Calculated properties

Task: estimate the LDA result for a neutral vacant tin site (Va$_{Sn}$) (next to 3 Sc, 6 Sn and 3 Zr) in Sc$_{3}$ZrSn$_{2}$N$_{2}$ (#156) (32-atom supercell).
Answer: density of states within about 0.4 eV of the Fermi level 0.461 states/eV per atom

Q: What does HSE12s give for titanium substituting for tantalum (Ti$_{Ta}$) in ordered Ta$_{0.4}$Nb$_{0.6}$Ru (#10) (substituted fraction x = 1/6)?
A: The density of states within about 0.4 eV of the Fermi level is 0.441 states/eV per atom.

Q: What does SG4 give for Ba$_{6}$IrPtAu$_{2}$ (#146)?
A: The density of states within about 0.4 eV of the Fermi level is 0.654 states/eV per atom.

Task: estimate the HSE06 result for a neutral vacant copper site (Va$_{Cu}$) in Sr$_{3}$Cu$_{2}$Fe$_{2}$As$_{4}$ (#164) (33-atom supercell) (remark: doubtful: the cells may be in different spin or electronic states, so their differences needn't come from the stated change).
Answer: density of states within about 0.4 eV of the Fermi level 0.184 states/eV per atom, spin polarisation near the Fermi level 7.84 % and net spin moment of the cell 22.96 μB

Q: What does PBEsol give for L12 TaRh3 (Pm-3m)?
A: The density of states within about 0.4 eV of the Fermi level is 0.584 states/eV per atom.

Task: estimate the r2SCAN+rVV10 result for CuTi2Bi3 (P-4m2).
Answer: density of states within about 0.4 eV of the Fermi level 0.734 states/eV per atom

Task: estimate the r2SCAN+SOC result for La$_{2}$Au$_{3}$AgAl$_{4}$ (#21).
Answer: density of states within about 0.4 eV of the Fermi level 0.493 states/eV per atom

Task: estimate the HSE06 result for palladium substituting for silver (Pd$_{Ag}$) in MgAgSn (#139) (substituted fraction x = 1/10).
Answer: density of states within about 0.4 eV of the Fermi level 0.302 states/eV per atom

Task: estimate the HSE06 result for cadmium substituting for palladium (Cd$_{Pd}$) in VPd$_{3}$ (#221) (substituted fraction x = 1/24) (remark: not the ground state).
Answer: density of states within about 0.4 eV of the Fermi level 0.338 states/eV per atom, spin polarisation near the Fermi level 22.71 % and largest spin moment on one atom 2.052 μB

Q: What does HSEsol give for Na4TcO5 (I4)?
A: The density of states within about 0.4 eV of the Fermi level is 0.280 states/eV per atom.

Task: estimate the r²SCAN result for Sc4FeIn3 (P4/mmm).
Answer: density of states within about 0.4 eV of the Fermi level 0.634 states/eV per atom and largest spin moment on one atom 2.406 μB

Q: What does PBEsol give for MgZn2-type ScTc$_{2}$?
A: The density of states within about 0.4 eV of the Fermi level is 0.905 states/eV per atom.

Task: estimate the HSE06 result for Mg$_{14}$YSn (#38).
Answer: density of states within about 0.4 eV of the Fermi level 0.402 states/eV per atom

Task: estimate the OFR2 result for a neutral vacant vanadium site (Va$_{V}$) in TaVN (#156) (27-atom supercell).
Answer: density of states within about 0.4 eV of the Fermi level 0.516 states/eV per atom

Q: What does MS-PBEl give for yttrium substituting for barium (Y$_{Ba}$) (site 1 of 2) in Ba$_{3}$ScIr$_{2}$O$_{9}$ (#164) (substituted fraction x = 1/6)?
A: The density of states within about 0.4 eV of the Fermi level is 0.400 states/eV per atom, the spin polarisation near the Fermi level is -48.67 %, the net spin moment of the cell is 4.997 μB and the largest spin moment on one atom is 0.912 μB.

Q: What does PBEsol give for La2Ni2GeSi (P-6m2)?
A: The density of states within about 0.4 eV of the Fermi level is 0.917 states/eV per atom.